## H diffusion along the coincidence interface of Ru(0001) with Ti(0001), heterointerface cell of 16:13 surface cells at 13.9°, Ti lattice strained to fit by 2.2% and 2.2%
r2SCAN meta-GGA results
remark: this method missed its lab check; an idealized interface; the defect probably lies lower away from the interface
relative energy of interstitial H, referenced to the most stable H state there: 0.00 eV